DFT results

We ran r²SCAN on Au4N3Cl3 (C2) and found that its ΔEf is 0.76 eV atom⁻¹.